First-principles data

HSE06 + SOC predicts that conduction electrons in C<sub>2</sub>H<sub>10</sub>Li<sub>2</sub>N<sub>2</sub>O<sub>8</sub>S<sub>2</sub> (C2/c, no. 15) has a Seebeck coefficient at room temperature and a carrier concentration of 1e+18 cm⁻³ of -513 μV/K, a Seebeck coefficient at room temperature and a carrier concentration of 1e+19 cm⁻³ of -316 μV/K, a Seebeck coefficient at room temperature and a carrier concentration of 1e+20 cm⁻³ of -133 μV/K and a Seebeck coefficient at room temperature and a carrier concentration of 1e+21 cm⁻³ of -27 μV/K.

r2SCAN + SOC predicts that hole carriers in beta-ZnB₄O₇ has a Seebeck coefficient at room temperature and a carrier concentration of 1e+18 cm⁻³ of 606 μV/K, a Seebeck coefficient at room temperature and a carrier concentration of 1e+19 cm⁻³ of 408 μV/K, a Seebeck coefficient at room temperature and a carrier concentration of 1e+20 cm⁻³ of 217 μV/K and a Seebeck coefficient at room temperature and a carrier concentration of 1e+21 cm⁻³ of 69 μV/K.

r2SCAN + SOC gives p-type transport in Y<sub>4</sub>Si<sub>2</sub>O<sub>7</sub>S<sub>3</sub> (I4<sub>1</sub>/amd, no. 141) (remark: The holes are so heavy that they may hop rather than move in bands, which the calculation assumes) a Seebeck coefficient at room temperature and a carrier concentration of 1e+18 cm⁻³ of 656 μV/K, a Seebeck coefficient at room temperature and a carrier concentration of 1e+19 cm⁻³ of 458 μV/K, a Seebeck coefficient at room temperature and a carrier concentration of 1e+20 cm⁻³ of 266 μV/K and a Seebeck coefficient at room temperature and a carrier concentration of 1e+21 cm⁻³ of 90 μV/K.

r2SCAN + SOC predicts that conduction electrons in LaSrAsTe (R3m, no. 160) (remark: The undoped crystal's own electrons and holes change the coefficient by 10 μV/K or more up to 10¹⁸ per cm³ at 900 K, and the second set's often at heavier doping and lower temperature too. Those values hang on the gap, and on giving electrons and holes the same relaxation time. r2SCAN usually makes a gap too narrow. HSE06 gives these bands a gap of 1.12 eV) has a Seebeck coefficient at room temperature and a carrier concentration of 1e+18 cm⁻³ of -498 μV/K, a Seebeck coefficient at room temperature and a carrier concentration of 1e+19 cm⁻³ of -302 μV/K, a Seebeck coefficient at room temperature and a carrier concentration of 1e+20 cm⁻³ of -126 μV/K and a Seebeck coefficient at room temperature and a carrier concentration of 1e+21 cm⁻³ of -32 μV/K.

HSE06 + SOC predicts that conduction electrons in V<sub>3</sub>AgO<sub>8</sub> (P2<sub>1</sub>/m, no. 11) has a Seebeck coefficient at room temperature and a carrier concentration of 1e+18 cm⁻³ of -686 μV/K, a Seebeck coefficient at room temperature and a carrier concentration of 1e+19 cm⁻³ of -488 μV/K, a Seebeck coefficient at room temperature and a carrier concentration of 1e+20 cm⁻³ of -290 μV/K and a Seebeck coefficient at room temperature and a carrier concentration of 1e+21 cm⁻³ of -102 μV/K.

r2SCAN + SOC gives p-type transport in SnGe<sub>3</sub>Te<sub>4</sub> (Pmn2<sub>1</sub>, no. 31) (remark: The undoped crystal's own electrons and holes change the coefficient by 10 μV/K or more up to 10¹⁸ per cm³ at 600 K and up to 10¹⁹ at 900 K, and the second set's often at heavier doping and lower temperature too. Those values hang on the gap, and on giving electrons and holes the same relaxation time. r2SCAN usually makes a gap too narrow. HSE06 gives these bands a gap of 0.64 eV) a Seebeck coefficient at room temperature and a carrier concentration of 1e+18 cm⁻³ of 455 μV/K, a Seebeck coefficient at room temperature and a carrier concentration of 1e+19 cm⁻³ of 265 μV/K, a Seebeck coefficient at room temperature and a carrier concentration of 1e+20 cm⁻³ of 118 μV/K and a Seebeck coefficient at room temperature and a carrier concentration of 1e+21 cm⁻³ of 45 μV/K.

r2SCAN + SOC gives p-type transport in orthorhombic TiLa<sub>2</sub>O<sub>5</sub> a Seebeck coefficient at room temperature and a carrier concentration of 1e+18 cm⁻³ of 717 μV/K, a Seebeck coefficient at room temperature and a carrier concentration of 1e+19 cm⁻³ of 518 μV/K, a Seebeck coefficient at room temperature and a carrier concentration of 1e+20 cm⁻³ of 320 μV/K and a Seebeck coefficient at room temperature and a carrier concentration of 1e+21 cm⁻³ of 123 μV/K.

HSE06 + SOC gives conduction electrons in BiN<sub>2</sub>F<sub>5</sub> (Immm, no. 71) a Seebeck coefficient at room temperature and a carrier concentration of 1e+18 cm⁻³ of -550 μV/K, a Seebeck coefficient at room temperature and a carrier concentration of 1e+19 cm⁻³ of -353 μV/K, a Seebeck coefficient at room temperature and a carrier concentration of 1e+20 cm⁻³ of -170 μV/K and a Seebeck coefficient at room temperature and a carrier concentration of 1e+21 cm⁻³ of -54 μV/K.

HSE06 + SOC predicts that conduction electrons in SnBa<sub>2</sub>SbP (P2<sub>1</sub>/m, no. 11) has a Seebeck coefficient at room temperature and a carrier concentration of 1e+18 cm⁻³ of -324 μV/K, a Seebeck coefficient at room temperature and a carrier concentration of 1e+19 cm⁻³ of -153 μV/K and a Seebeck coefficient at room temperature and a carrier concentration of 1e+20 cm⁻³ of -46 μV/K.

HSE06 + SOC predicts that p-type transport in TiMg<sub>3</sub>BaN<sub>4</sub> (Cm, no. 8) has a Seebeck coefficient at room temperature and a carrier concentration of 1e+18 cm⁻³ of 599 μV/K, a Seebeck coefficient at room temperature and a carrier concentration of 1e+19 cm⁻³ of 402 μV/K, a Seebeck coefficient at room temperature and a carrier concentration of 1e+20 cm⁻³ of 214 μV/K and a Seebeck coefficient at room temperature and a carrier concentration of 1e+21 cm⁻³ of 86 μV/K.

r2SCAN + SOC gives holes in CaAlO(BO3) (Ccc2) (remark: The holes are so heavy that they may hop rather than move in bands, which the calculation assumes) a Seebeck coefficient at room temperature and a carrier concentration of 1e+18 cm⁻³ of 740 μV/K, a Seebeck coefficient at room temperature and a carrier concentration of 1e+19 cm⁻³ of 542 μV/K, a Seebeck coefficient at room temperature and a carrier concentration of 1e+20 cm⁻³ of 343 μV/K and a Seebeck coefficient at room temperature and a carrier concentration of 1e+21 cm⁻³ of 144 μV/K.

r2SCAN + SOC gives p-type transport in chernovite-(Y) (YAsO<sub>4</sub>) a Seebeck coefficient at room temperature and a carrier concentration of 1e+18 cm⁻³ of 717 μV/K, a Seebeck coefficient at room temperature and a carrier concentration of 1e+19 cm⁻³ of 520 μV/K, a Seebeck coefficient at room temperature and a carrier concentration of 1e+20 cm⁻³ of 326 μV/K and a Seebeck coefficient at room temperature and a carrier concentration of 1e+21 cm⁻³ of 166 μV/K.